Computed values

MS-PBEl run on ZrCr6Ge6 [P6/mmm] finished: density of states N(E) averaged over approximately EF ± 0.4 eV = 0.698 states/eV per atom
HSE06 run on Sn5Pb4Si3 [P3m1], +3% biaxial strain in the (11-20) plane, other dimensions held finished: density of states N(E) averaged over approximately EF ± 0.4 eV = 0.163 states/eV per atom